First-principles data

Within r²SCAN+rVV10, monoclinic Al₇CaCu₂La₂ (space group C2/m) is found to have a density of electronic states g(E) within roughly 0.4 eV on either side of the Fermi level of 0.389 states/eV per atom. Within PBEsol, orthorhombic GeIr₃Ni₃Si₅ (space group Pmm2) is found to have a density of electronic states g(E) within roughly 0.4 eV on either side of the Fermi level of 0.310 states/eV per atom. Within r²SCAN, Irᵢ× in monoclinic GaIr₄Y₄ (space group C2/m) (periodic cell with 27 atoms) is found to have a density of electronic states g(E) within roughly 0.4 eV on either side of the Fermi level of 0.525 states/eV per atom. Within PBEsol, Ti_Sc (site 2 of 2) in monoclinic AsS₅Sc₆ (space group C2/m) (16.7% Ti substitution) is found to have a density of electronic states g(E) within roughly 0.4 eV on either side of the Fermi level of 0.487 states/eV per atom. Within optB88-vdW, V_Sb× in tetragonal PdRh₂Sb (space group I4/mmm) (periodic cell with 32 atoms) is found to have a density of electronic states g(E) within roughly 0.4 eV on either side of the Fermi level of 1.106 states/eV per atom. Within HSE06, S_N in tetragonal MnN (space group I4/mmm) (sublattice concentration 1/16) is found to have a density of electronic states g(E) within roughly 0.4 eV on either side of the Fermi level of 0.206 states/eV per atom, a spin polarization around the Fermi energy of -6.39 % and a max. atomic spin moment ms of 3.647 μB. monoclinic MoSb₆W₃ (space group Cm) was studied in SOGGA, where its density of electronic states g(E) within roughly 0.4 eV on either side of the Fermi level equals 0.488 states/eV per atom and its ΔE_mix vs. C2/m Mo₂Sb₃ and C2/m W₂Sb₃ equals -0.029 meV atom⁻¹. Within r²SCAN, Zn substituting for Mn (next to 4 Co and 4 Mn) in inverse Heusler Mn2CoGa (space group F-43m) (1 in 16) is found to have a density of electronic states g(E) within roughly 0.4 eV on either side of the Fermi level of 0.458 states/eV per atom, a spin polarization around the Fermi energy of -7.93 %, a net spin magnetization integrated over the cell of 60.99 μB and a max. atomic spin moment ms of 3.663 μB.